Computed values

1. F on O's site in amorphous Ga-Zn oxide (Ga:Zn = 1:5), mean over sites, Fermi level at the conduction band minimum, against ½F2 and ½O2: HSE06 (relaxed in HSE06) (remark: a learned potential made the glass; not checked against measurements) formation energy of the defect in the +1 charge state -0.49 eV
2. atomic H adsorbed on Mo(110) precovered with 23.2 B per nm², 1.12 nm² cell: RPBE//rev-vdW-DF2 (remark: the same calculation in rev-vdW-DF2 missed its lab check on clean surfaces) formation energy with H2(g) as the reference state -0.57 eV, change in adsorbate binding energy from the clean surface (positive = weakened, negative = strengthened) 0.01 eV
3. CCHCHC(C)CHC/Rh(111): optB88-vdW//rev-vdW-DF2 (remark: the same calculation in rev-vdW-DF2 missed its lab check) formation energy ΔEf with respect to gaseous CH4 and H2 7.57 eV
4. Mo(HBr)NBr on Mo/N-terminated β-Mo2N(001): rev-vdW-DF2 (remark: this method missed its lab check; some starts fell apart, so it may be short-lived) formation energy ΔEf with respect to solid molybdenum and gaseous HBr, NH3 and H2 -1.73 eV
5. O-site F in amorphous Ga-Zn mixed oxide ([Ga]:[Zn] = 1:2), O site, original bond lengths 1.89 Å (Ga) and 1.96, 2.01, 2.02 Å (Zn), Fermi energy at the CBM, relative to ½F2 and ½O2: HSE06 hybrid DFT (remark: a learned potential made the glass; not checked against measurements; one site in one model; the ion has left its site, so it's more like an interstitial near a neutral vacancy) formation energy of the defect in the -1 charge state 0.28 eV
6. BBB adsorbed on Si-terminated tetragonal MoSi2(112): r2SCAN+rVV10//rev-vdW-DF2 (remark: the same calculation in rev-vdW-DF2 missed its lab check) formation energy ΔEf with respect to gaseous BH3 and H2 -1.85 eV
7. molecular O2 at an interstitial site in a-In-Zn-O (In:Zn atomic ratio 1:5), at a site beside a void where it rests at charge 0 as a triplet O2 molecule, with O bonded to Zn at 2.35 Å, Zn at 2.46 Å, and O bonded to Zn at 2.43 Å, Fermi level at the conduction band minimum, against O2 gas: HSE06 (relaxed in HSE06) (remark: a learned potential made the glass; not checked against measurements, and a related check on crystals missed; without dispersion; one site in one model) formation energy of the defect in the 0 charge state 1.95 eV, formation energy of the defect in the -1 charge state 1.21 eV, formation energy of the defect in the -2 charge state 0.64 eV
8. interstitial O2 molecule in amorphous In-Ga-Zn oxide (In:Ga:Zn = 3:1:2), cavity-adjacent site, triplet η¹-O2 on Zn when q = 0, r(Zn–O) = 2.45 Å, terminal O not metal-coordinated, EC − EF = 0, relative to O2(g): HISS (remark: a learned potential made the glass; not checked against measurements, and a related check on crystals missed; without dispersion; one site in one model; includes a lasting rearrangement of the glass) formation energy of the defect in the -1 charge state 0.58 eV